First-principles data

- gaseous ZrCl3: ωB97M-V//PBE0-D3(BJ) spin multiplicity of the ground state 2
- gaseous TiMe3⁺, cation of: trimethyltitanium: ωB97M-V//ωB97X-D3(BJ) ground-state multiplicity 1
- gaseous AuMe2(PMe3)⁺, cation of: dimethyl(trimethylphosphine)gold: ωB97M-V//ωB97X-D3(BJ) ground-state multiplicity 1
- gaseous Si(SiCl3)⁻, anion of: (trichlorosilyl)silicon: ωB97M-V//ωB97X-D3(BJ) ground-state multiplicity 3
- gaseous RuO2(OH)2, name: dihydroxodioxoruthenium: ωB97M-V//ωB97X-D3(BJ) ground-state multiplicity 1
- gaseous Ru(cod)⁺, cation of: (1,5-cyclooctadiene)ruthenium: ωB97M-V//ωB97X-D3(BJ) ground-state multiplicity 2
- gaseous AsH2: ωB97M-V//PBE0-D3(BJ) spin multiplicity of the ground state 2
- gaseous VEt4: ωB97M-V//PBE0-D3(BJ) spin multiplicity of the ground state 2
- gaseous RuClBr2, name: dibromochlororuthenium: ωB97M-V//ωB97X-D3(BJ) ground-state multiplicity 4
- gaseous RhOCl(CO)2: ωB97M-V//ωB97X-D3(BJ) ground-state multiplicity 3
- gaseous MoCl4(NMe2): ωB97M-V//PBE0-D3(BJ) spin multiplicity of the ground state 2
- gaseous Ru(dmbd)(CO)3, dmbd: 2,3-dimethylbutadiene: ωB97M-V//PBE0-D3(BJ) spin multiplicity of the ground state 1
- gaseous CoCl2(C2H4): ωB97M-V//PBE0-D3(BJ) spin multiplicity of the ground state 4
- gaseous RuH(PF3)⁻, anion of: hydrido(trifluorophosphine)ruthenium: ωB97M-V//ωB97X-D3(BJ) ground-state multiplicity 3
- gaseous ScBr⁻, anion of: scandium monobromide: ωB97M-V//ωB97X-D3(BJ) ground-state multiplicity 2
- gaseous SiMe: ωB97M-V//PBE0-D3(BJ) spin multiplicity of the ground state 2
- gaseous Mn(allyl), name: (allyl)manganese: ωB97M-V//ωB97X-D3(BJ) ground-state multiplicity 7
- gaseous As2, name: diarsenic: ωB97M-V//ωB97X-D3(BJ) ground-state multiplicity 1
- gaseous [Mo(OH)4]2: ωB97M-V//PBE0-D3(BJ) (remark: a ground state's spin is unsure) spin multiplicity of the ground state 5
- gaseous Ir(thd)3, thd: 2,2,6,6-tetramethyl-3,5-heptanedionato: ωB97M-V//PBE0-D3(BJ) spin multiplicity of the ground state 1
- gaseous GaH(OtBu)⁺, cation of: (tert-butoxo)hydridogallium: ωB97M-V//ωB97X-D3(BJ) ground-state multiplicity 1
- gaseous Sn(NEtMe)⁻, anion of: (ethylmethylamido)tin: ωB97M-V//ωB97X-D3(BJ) ground-state multiplicity 3
- gaseous ZnH: ωB97M-V//PBE0-D3(BJ) spin multiplicity of the ground state 2
- gaseous NbOCl⁻, anion of: chlorooxoniobium: ωB97M-V//ωB97X-D3(BJ) ground-state multiplicity 4
- gaseous RuMeCl⁺, cation of: chloro(methyl)ruthenium: ωB97M-V//ωB97X-D3(BJ) ground-state multiplicity 4
- gaseous Ir(Me-amd)(C2H4)⁻, anion of: (N,N'-dimethylacetamidinato)(ethylene)iridium: ωB97M-V//ωB97X-D3(BJ) ground-state multiplicity 2
- gaseous Si(OCH3)3(CH2CHCH3): ωB97M-V//ωB97X-D3(BJ) ground-state multiplicity 2
- gaseous RhF2⁺, cation of: rhodium difluoride: ωB97M-V//ωB97X-D3(BJ) ground-state multiplicity 3
- gaseous MoCl2(CO)2⁺, cation of: dicarbonyldichloromolybdenum: ωB97M-V//ωB97X-D3(BJ) ground-state multiplicity 2
- gaseous Si(CF3)Cl, name: chloro(trifluoromethyl)silicon: ωB97M-V//ωB97X-D3(BJ) ground-state multiplicity 1
- gaseous SiCpCl2⁺, cation of: dichloro(cyclopentadienyl)silicon: ωB97M-V//ωB97X-D3(BJ) ground-state multiplicity 1
- gaseous PdMe2(tmeda), tmeda: tetramethylethylenediamine: ωB97M-V//PBE0-D3(BJ) spin multiplicity of the ground state 1